Computed values

Formula  Case  Functional  Remark  Log10 of the defect's own diffusion coefficient in cm²/s at 300 °C (along [-110])  Log10 of the surface mass-transport diffusivity δD in cm³/s at 100 °C (along [-110], stoichiometric crystal)  Log10 of the surface mass-transport diffusivity δD in cm³/s at 300 °C (along [-110], stoichiometric crystal)  Log10 of the surface mass-transport diffusivity δD in cm³/s at 400 °C (along [-110], stoichiometric crystal)
V_Al on the Al/Ru-terminated (110) surface of Os2Al3-type Ru2Al3  ideal cut  PBEsol + transition-state theory with r²SCAN vibrations  the same calculation in r2SCAN missed its lab check on pure metals' adatoms; its lowest form is Ru vacancy plus Ru on Al's site; this ideal face wouldn't be stable in equilibrium; uses lower magnetic states in which it wasn't relaxed  -9.6  -41.9  -30.6  -27.5